[r²SCAN+rVV10] Ca5Sb2As2 [Cmce]: B/G ratio = 2.02, longitudinal speed of sound = 4.46 km/s, shear wave velocity = 2.44 km/s, average speed of sound = 2.72 km/s, T_Debye = 268 K, κph,min = 0.57 W/m-K